crystal	space group	method	result
MnScCl6	#5	r2SCAN+U	cell volume per atom 26.4 Å^3/atom
Bi2Ge7Te10	R-3m	r2SCAN+rVV10	E_form -0.08 eV/atom
AgMnP2Se6	C2	r2SCAN+rVV10	magnetic moment 0.40 μ_B/atom
SrLaTiO4	P4/nmm	DFT-r2SCAN	cell volume per atom 13.8 Å^3/atom